DFT results

compound & symmetry & system & method & pFET on-current I$_{on}$ [μA/μm] \\
\hline
ZnGa2GeAsP3 & Cm & carriers: holes, level: amset, length: 16, thickness: 5, oxide: 1, gates: 2, supply: 0.7, off: -8 & DEVSIM, from AMSET on r²SCAN's bands & 966 \\